{"compound": "Sr₂MgZn₇", "space_group": "P4̄m2, no. 115", "method": "r2SCAN meta-GGA", "resistivity times mean free path along worst axis [×10⁻¹⁶ Ω m²]": 17.7}
{"compound": "BaSrCa₂Cu", "space_group": "P4/mmm, no. 123", "method": "r2SCAN meta-GGA", "permittivity at 633 nm (ε1)": -5.2, "permittivity at 633 nm (ε2)": 7.3}